Calculations on an arsenic atom occupying an oxygen lattice site in alpha-Al2O3 (R-3c) (neutral, 1 unpaired electron) with DFT-PBEsol yield an on-site force constant of As along the softest direction of 8.7 eV/Å², a middle eigenvalue of the on-site force-constant matrix of As of 27.4 eV/Å² and an on-site spring constant k_max of arsenic in the direction of greatest stiffness of 39.1 eV/Å².